Calculated properties

compound	symmetry	system	theory	mean nearest-neighbour (NN) separation for selenium [Å]
SrSeS	Cmme, no. 67	2 + 2 superlattice	r²SCAN	2.428